Calculations on an O atom (bonded to 3 In and 1 Ga; to 2 In and 1 Ga without the defect; 2.48 Å from the defect) at an O vacancy holding one H (charge -1; as H on metal; the missing O was bonded to 1 In, 2 Ga and 1 Zn; nearest metals Ga at 1.6 Å, Ga at 1.8 Å, Zn at 2.5 Å, In at 2.8 Å and Ga at 3.3 Å) in amorphous In-Ga-Zn oxide (In:Ga:Zn = 2:3:1) with r2SCAN (remark: such values missed their lab check; a learned potential made the glass; metals trap two of the electrons, and in HSE06 such forms are almost never as stable as charge +1) yield a ¹⁷O quadrupolar coupling constant C_Q of 3.33 MHz and a quadrupolar asymmetry of 0.47.
With r2SCAN with semicore states, we obtain for an O atom (bonded to 3 Ga at 1.83 to 2.01 Å) (the 3rd highest in coupling of 5 such) in glassy Ga2O3 (quenched sample no. 6, free of defects) (remark: such values missed their lab check; a learned potential made the glass) a ¹⁷O quadrupolar coupling constant C_Q of 5.73 MHz.
Calculations on an O atom (bonded to 3 In at 2.01 to 2.11 Å) in amorphous In-Ga-Zn-O (In:Ga:Zn = 10:1:1) (quenched sample no. 7, free of defects) with LAK on r2SCAN geometries (remark: such values missed their lab check; a learned potential made the glass) yield a ¹⁷O quadrupolar coupling constant C_Q of -1.83 MHz.
With LAK on r2SCAN geometries, we obtain for an O atom (bonded to 3 Ga at 1.85 to 1.92 Å) in amorphous Ga-Zn-O with Ga:Zn = 5:1 (quenched sample no. 6, free of defects) (remark: such values missed their lab check; a learned potential made the glass) a ¹⁷O quadrupolar coupling constant C_Q of 5.12 MHz.
Calculations on an O atom (bonded to 2 In and 2 Ga at 1.88 to 2.36 Å) in amorphous In-Ga-O with In:Ga = 1:2 (quenched sample no. 6, free of defects) with r2SCAN with semicore states (remark: such values missed their lab check; a learned potential made the glass) yield a ¹⁷O quadrupolar coupling constant C_Q of -2.51 MHz.
Calculations on an O atom (bonded to 4 In; 2.97 Å from the defect) at an O vacancy (charge 0; the missing O was bonded to 4 In; nearest metals In at 1.8 Å, In at 2.1 Å, In at 2.3 Å, In at 2.7 Å and Ga at 3.7 Å) in amorphous In-Ga oxide (In:Ga = 2:1) with r2SCAN (remark: such values missed their lab check; a learned potential made the glass) yield a ¹⁷O quadrupolar coupling constant C_Q of -3.75 MHz and a quadrupolar asymmetry of 0.43.
Calculations on an O atom (bonded to 1 Ga and 2 Zn; to 1 In, 1 Ga and 2 Zn without the defect; 2.86 Å from the defect) at an O vacancy holding one H (charge -1; as H on metal; the missing O was bonded to 1 In, 1 Ga and 1 Zn; nearest metals Zn at 1.7 Å, In at 1.9 Å, Ga at 2.3 Å, Ga at 2.6 Å and Ga at 3.1 Å) in glassy InGaZnO4 with LAK on r2SCAN geometries (remark: such values missed their lab check; a learned potential made the glass; it may ionize in a larger cell; metals trap two of the electrons, and in HSE06 such forms are almost never as stable as charge +1; the sign means little, as η is near 1) yield a ¹⁷O quadrupolar coupling constant C_Q of 4.13 MHz.
Calculations on an O atom (neighbours In at 2.14 Å (which has 5 O), In at 2.18 Å (6 O), In at 2.18 Å (6 O), In at 2.37 Å (6 O); 3.35 Å from the defect) at an O vacancy (charge +2; the missing O was bonded to 2 In and 1 Zn; nearest metals Zn at 2.1 Å, In at 2.5 Å, In at 2.5 Å, Zn at 2.6 Å and In at 3.4 Å) in amorphous In-Zn-O with In:Zn = 5:1 with r2SCAN (remark: such values missed their lab check; a learned potential made the glass) yield a ¹⁷O quadrupolar coupling constant C_Q of -1.50 MHz and a quadrupolar asymmetry of 0.26.
With r2SCAN, we obtain for an O atom (bonded to 3 Ga; to 4 Ga without the defect; 3.64 Å from the defect) at an O vacancy holding one H (charge +1; as H on metal; the missing O was bonded to 1 In and 2 Ga; nearest metals Ga at 1.7 Å, In at 2.2 Å, Ga at 2.8 Å, Ga at 3.0 Å and Ga at 3.3 Å) in amorphous In-Ga-O with In:Ga = 1:5 (remark: such values missed their lab check; a learned potential made the glass; includes a lasting rearrangement of the glass) a ¹⁷O quadrupolar coupling constant C_Q of 4.17 MHz and a quadrupolar asymmetry of 0.87.
Calculations on an O atom (bonded to 1 Ga and 3 Zn; to 1 Ga and 2 Zn without the defect; 2.84 Å from the defect) at interstitial H (charge -1; as H on metal; nearest metals Zn at 1.6 Å, Ga at 2.1 Å, Ga at 2.4 Å, Zn at 3.0 Å and Zn at 3.1 Å) in amorphous Ga-Zn oxide (Ga:Zn = 1:1) with LAK on r2SCAN geometries (remark: such values missed their lab check; a learned potential made the glass; usually not the lowest form at this charge) yield a ¹⁷O quadrupolar coupling constant C_Q of -2.56 MHz.
With r2SCAN, we obtain for an O atom (bonded to 3 Ga; 3.77 Å from the defect) at interstitial H (charge -1; as a hydroxyl; nearest metals Ga at 2.4 Å, Zn at 2.7 Å, Ga at 2.7 Å, Ga at 3.0 Å and Zn at 3.1 Å) in amorphous Ga-Zn oxide (Ga:Zn = 2:1) (remark: such values missed their lab check; a learned potential made the glass; metals trap two of the electrons) a ¹⁷O quadrupolar coupling constant C_Q of 3.65 MHz and a quadrupolar asymmetry of 0.67.
With r2SCAN with semicore states, we obtain for an O atom (bonded to 2 Ga and 1 Zn at 1.79 to 2.12 Å) in amorphous Ga-Zn-O with Ga:Zn = 1:5 (quenched sample no. 5, free of defects) (remark: such values missed their lab check; a learned potential made the glass) a ¹⁷O quadrupolar coupling constant C_Q of 5.20 MHz.
Calculations on an O atom (bonded to 2 In and 1 Ga at 1.93 to 2.11 Å) in amorphous In-Ga-O with In:Ga = 1:1 (quenched sample no. 7, free of defects) with r2SCAN with semicore states (remark: such values missed their lab check; a learned potential made the glass) yield a ¹⁷O quadrupolar coupling constant C_Q of 5.06 MHz.
With HSE06 on r2SCAN geometries, we obtain for an O atom (bonded to 1 In and 2 Ga; to 1 In, 2 Ga and 1 Zn without the defect; 3.42 Å from the defect) at interstitial H (charge -1; as a hydroxyl; nearest metals Ga at 2.5 Å, Ga at 2.5 Å, Ga at 2.7 Å, Ga at 2.9 Å and Zn at 2.9 Å) in amorphous In-Ga-Zn-O (In:Ga:Zn = 1:4:1) (remark: such values missed their lab check; a learned potential made the glass; metals trap two of the electrons, and in HSE06 such forms are almost never as stable as charge +1; includes a lasting rearrangement of the glass) a ¹⁷O quadrupolar coupling constant C_Q of 4.51 MHz.
With HSE06 on r2SCAN geometries, we obtain for an O atom (bonded to 1 In, 1 Ga and 1 Zn; 3.04 Å from the defect) at an O vacancy holding one H (charge -1; as H on metal; the missing O was bonded to 2 In and 2 Zn; nearest metals Zn at 1.5 Å, In at 1.7 Å, Zn at 2.1 Å, In at 2.5 Å and In at 3.5 Å) in amorphous In-Ga-Zn-O (In:Ga:Zn = 2:1:3) (remark: such values missed their lab check; a learned potential made the glass; it may ionize in a larger cell; metals trap two of the electrons, and in HSE06 such forms are almost never as stable as charge +1; the sign means little, as η is near 1) a ¹⁷O quadrupolar coupling constant C_Q of 4.86 MHz.
Calculations on an O atom (bonded to 4 In at 2.12 to 2.25 Å) in amorphous In-Ga-Zn oxide (In:Ga:Zn = 3:1:1) (defect-free, quenched sample 8) with r2SCAN with semicore states (remark: such values missed their lab check; a learned potential made the glass; the sign means little, as η is near 1) yield a ¹⁷O quadrupolar coupling constant C_Q of -3.29 MHz.
With LAK on r2SCAN geometries, we obtain for an O atom (bonded to 3 In and 1 Ga; to 2 In and 2 Ga without the defect; 3.52 Å from the defect) at an O vacancy holding one H (charge -1; as H on metal; the missing O was bonded to 2 In and 2 Ga; nearest metals Ga at 1.8 Å, In at 2.3 Å, In at 2.6 Å, Ga at 3.4 Å and Ga at 3.5 Å) in amorphous In-Ga-O with In:Ga = 3:1 (remark: such values missed their lab check; a learned potential made the glass; the structure isn't a minimum in HSE06; it may ionize in a larger cell; metals trap two of the electrons, and in HSE06 such forms are almost never as stable as charge +1; includes a lasting rearrangement of the glass) a ¹⁷O quadrupolar coupling constant C_Q of -3.32 MHz.
Calculations on an O atom (bonded to 1 In and 3 Zn; 3.62 Å from the defect) at an O vacancy holding one H (charge -1; as H on metal; the missing O was bonded to 3 In and 1 Zn; nearest metals Zn at 1.8 Å, In at 1.9 Å, Zn at 2.0 Å, In at 2.8 Å and In at 3.7 Å) in amorphous In-Zn-O with In:Zn = 1:3 with LAK on r2SCAN geometries (remark: such values missed their lab check; a learned potential made the glass; it may ionize in a larger cell; metals trap two of the electrons, and in HSE06 such forms are almost never as stable as charge +1; includes a lasting rearrangement of the glass) yield a ¹⁷O quadrupolar coupling constant C_Q of 1.79 MHz.
With LAK on r2SCAN geometries, we obtain for an O atom (bonded to 2 In and 2 Zn at 2.08 to 2.14 Å) in amorphous In-Ga-Zn-O (In:Ga:Zn = 5:1:6) (quenched sample no. 5, free of defects) (remark: such values missed their lab check; a learned potential made the glass) a ¹⁷O quadrupolar coupling constant C_Q of 3.67 MHz.
With r2SCAN, we obtain for an O atom (bonded to 1 Ga and 3 Zn; 3.32 Å from the defect) at interstitial H (charge -1; as a hydroxyl; nearest metals Ga at 2.3 Å, Zn at 2.4 Å, Zn at 2.6 Å, Zn at 2.7 Å and Zn at 3.0 Å) in amorphous Ga-Zn-O with Ga:Zn = 1:2 (remark: such values missed their lab check; a learned potential made the glass; metals trap two of the electrons, and in HSE06 such forms are almost never as stable as charge +1; includes a lasting rearrangement of the glass) a ¹⁷O quadrupolar coupling constant C_Q of -1.88 MHz and a quadrupolar asymmetry of 0.22.
With r2SCAN, we obtain for an O atom (bonded to 4 In; 2.48 Å from the defect) at interstitial H (charge -1; as H on metal; nearest metals In at 1.7 Å, Zn at 1.8 Å, In at 2.1 Å, In at 3.3 Å and In at 3.4 Å) in amorphous In-Zn oxide (In:Zn = 2:1) (remark: such values missed their lab check; a learned potential made the glass; usually not the lowest form at this charge) a ¹⁷O quadrupolar coupling constant C_Q of -1.60 MHz and a quadrupolar asymmetry of 0.66.
Calculations on an O atom (bonded to 1 In, 1 Ga and 1 Zn; 2.69 Å from the defect) at an O vacancy holding one H (charge -1; as H on metal; the missing O was bonded to 3 In and 1 Ga; nearest metals In at 2.0 Å, Ga at 2.1 Å, In at 2.2 Å, In at 2.2 Å and Zn at 3.3 Å) in amorphous In-Ga-Zn-O (In:Ga:Zn = 3:1:2) with r2SCAN (remark: such values missed their lab check; a learned potential made the glass; it may ionize in a larger cell; metals trap two of the electrons, and in HSE06 such forms are almost never as stable as charge +1) yield a ¹⁷O quadrupolar coupling constant C_Q of 3.98 MHz and a quadrupolar asymmetry of 0.25.
Calculations on an O atom (bonded to 1 In, 1 Ga and 2 Zn; 2.92 Å from the defect) at an O vacancy holding one H (charge -1; as H on metal; the missing O was bonded to 1 Ga and 3 Zn; nearest metals Ga at 1.8 Å, Zn at 2.0 Å, Zn at 2.0 Å, Zn at 2.6 Å and In at 3.3 Å) in amorphous In-Ga-Zn-O (In:Ga:Zn = 1:3:6) with HSE06 on r2SCAN geometries (remark: such values missed their lab check; a learned potential made the glass; it may ionize in a larger cell; metals trap two of the electrons, and in HSE06 such forms are almost never as stable as charge +1; the sign means little, as η is near 1) yield a ¹⁷O quadrupolar coupling constant C_Q of 3.15 MHz.